First-principles data

| Formula | Symmetry | Method | Result |
|---|---|---|---|
| RuNbBaAs$_{2}$ | I$\bar{4}$m2 | r²SCAN | ε″ (interband, 3 eV) 11; ε″ (interband, 5 eV) 8.5 |
| V$_{4}$NbHf | F$\bar{4}$3m | r²SCAN | ε″ (interband, 0.5 eV) 103; ε″ (interband, 0.75 eV) 58; ε″ (interband, 1 eV) 40; ε″ (interband, 1.25 eV) 35; ε″ (interband, 1.5 eV) 33; ε″ (interband, 2 eV) 38 |